At the r²SCAN+rVV10 level, Bi<sub>2</sub>MgSe<sub>4</sub> (space group R-3m) shows a compression modulus of 37 GPa.